Within LDA, TiTaCo3Al3 (Pmm2) (remark: doubtful: it includes the strain energy of another functional's geometry) is found to have an enthalpy of formation of -0.26 eV atom⁻¹. Within r2SCAN, hexagonal VRbCl3 (P6_3/mmc) is found to have a largest local spin magnetic moment μ_spin of 2.647 μB. In experiments on it, the ordered moment is 2.3 μB (for V, extrapolated to 0 K). Within MACE-MPA-0 (machine-learned potential), BaSr2Nb3O9 (P4/mmm) (remark: without LO-TO splitting) is found to have a highest phonon wavenumber at q = 0 (without LO–TO splitting) of 560 cm⁻¹. rhombohedral ordered SnSe0.5Te0.5 (R-3m) was studied in GW (G0W0 from PBE) (remark: doubtful: the gap is so narrow that the bands may be crossed or inverted), where its calculated lowest direct band-gap energy E_dir equals 0.152 eV. Within PBE, hexagonal TiAs (P6_3/mmc) is found to have an average volume per atom of 17.5 A^3/atom. orthorhombic TiHfPb2O6 (Imm2) was studied in PBEsol+U, where its hole eff. mass (directional harmonic avg.) equals 0.495 m₀. Within RPBE, orthorhombic ordered NiGe0.5Si0.5 (Pmn2_1) (-3.6% uniaxial strain along [100], other dimensions held) is found to have a density of states within about 0.2 eV of the Fermi energy of 0.318 states/eV per atom. orthorhombic ordered Hf0.5Ti0.5Ge (Cmmm) (+3% uniaxial strain along [010]) was studied in PBE, where its longest Hf–X distance (X = first-shell neighbor) equals 3.179 Å and its average transverse strain equals -0.605 %. CdLaPd (P-62m) was studied in PBEsol, where its crystallographic density Dx equals 8.596 g/cm^3, its mean nearest-neighbor separation equals 2.920 Å, its a equals 7.645 Å, its lattice parameter c equals 4.096 Å and its average La-site bond length (11 nearest neighbors) equals 3.254 Å. Within MACE-MPA-0 (machine-learned potential), trigonal MoNbSe2Te2 (P3m1) (remark: doubtful: it includes the strain energy of another functional's geometry) is found to have an enthalpy of formation of -0.55 eV atom⁻¹. monoclinic Pt3TiSi3Ge (Pm) (-2% uniaxial strain along [010]) was studied in PBE, where its average volume per atom equals 15.9 A^3/atom. tetragonal Na2HCl (P4/mbm) was studied in r2SCAN, where its calculated electronic band gap equals 3.34 eV. An isolated sheet of Ga2Se2Te was studied in PBE, where its density of states within about 0.2 eV of the Fermi energy equals 0.290 states/eV per atom. An isolated sheet of CuAgI2 was studied in PBE+D3(BJ), where its ionization potential (IP) equals 5.13 eV. Within PBEsol, tetragonal Al3AuLa (I4mm) (at 3 GPa) is found to have a lowest q = 0 optical phonon frequency ν_opt (minus sign if imaginary) of 86.40 cm⁻¹. TiTaAl6 (Cmmm) (-3% biaxial strain in the (010) plane) was studied in PET-OMAD-S (machine-learned potential), where its strain energy equals 27.31 meV atom⁻¹ and its average in-plane stress (σxx + σyy)/2 (tensile > 0) equals -9.915 GPa. Within PBE, tetragonal ordered W0.5Mo0.5O3 (P4mm) (-1.2% biaxial strain in the (001) plane) is found to have an average in-plane stress (σxx + σyy)/2 (tensile > 0) of -4.291 GPa. Within PBE, orthorhombic ordered Cd0.25Zn0.75O (Amm2) is found to have an enthalpy of formation of -1.29 eV atom⁻¹. Within PBE, tetragonal InCuPt2 (P4/mmm) (-1% uniaxial strain along [100]) (remark: doubtful) is found to have an average band velocity magnitude at EF of 5.769 10⁵ m/s. Within PBEsol, hexagonal AlGaIn2O6 (P-6m2) (remark: doubtful) is found to have a hole eff. mass (directional harmonic avg.) of 1.801 m₀. Within LAK, tetragonal RuZrSr2O6 (I4/m) is found to have a magnetization M of 0.20 μB per atom. Within r2SCAN, an isolated sheet of In6Se5S (-2% uniaxial strain along a shortest lattice vector) is found to have an average electron effective mass of 0.21 m₀. monoclinic YLa3O6 (Cm) was studied in PBEsol, where its average electron effective mass equals 1.20 m₀. tetragonal NbFeAgO4 (P4_122) was studied in PBE+U, where its magnetization M equals 0.00 μB per atom. Within LDA, 2H-WSe2 (P63/mmc) (-3% biaxial strain in the (0001) plane, other dimensions held) is found to have an average electron effective mass of 0.35 m₀. monoclinic ordered Ga0.5Al0.5Sb (Cm) (+2.25% shear strain between [100] and [010]) was studied in rSCAN, where its calculated electronic band gap equals 0.00 eV. Within PET-OMat-S (machine-learned potential), tetragonal In2Pt (I4/mcm) (on the lattice of PtTl2) is found to have a c44 of 4.02 GPa, a Poisson's ratio (Voigt–Reuss–Hill average) of 0.366, a polycrystalline longitudinal elastic wave velocity vl of 2.479 km s⁻¹, a S-wave velocity of the polycrystalline material of 1.139 km s⁻¹ and a ΘD (elastic) of 133.3 K. Within PBEsol, rhombohedral Al2Li3 (R-3m) (+1% biaxial strain in the (0001) plane) (remark: doubtful) is found to have a shortest Li–neighbor distance in the first coordination shell of 2.738 Å. hexagonal close-packed Mo was studied in AM05, where its density of states within about 0.2 eV of the Fermi energy equals 1.275 states/eV per atom, its average band velocity magnitude at EF equals 5.265 10⁵ m/s and its energy relative to the body-centred cubic (bcc) structure equals 456.6 meV atom⁻¹. orthorhombic Sn2CuAg3 (Immm) was studied in rSCAN, where its density of states within about 0.2 eV of the Fermi energy equals 0.315 states/eV per atom. orthorhombic MoTi4CN4 (Imm2) (+2.25% uniaxial strain along [010]) was studied in PBE, where its longest Mo–X distance (X = first-shell neighbor) equals 2.183 Å and its average transverse strain equals -0.388 %. Within PBE, TaSi7C8 (R3m) (+1.6% uniaxial strain along [0001]) is found to have an average transverse strain of -0.187 %.